1. ScY₅La₆O₁₈ [P2₁/c]: DFT (r2SCAN) shear modulus 67 GPa, elastic modulus 174 GPa
2. Cr₂BeO₄ [Pnma]: r2SCAN+U shear modulus 127 GPa, elastic modulus 321 GPa